- LuBi2O4I [P4/mmm], electrons: r2SCAN + spin-orbit coupling S at carrier concentration 1e+18 cm⁻³ and T = 300 K -330 μV/K, S at carrier concentration 1e+19 cm⁻³ and T = 300 K -150 μV/K, S at carrier concentration 1e+20 cm⁻³ and T = 300 K -41 μV/K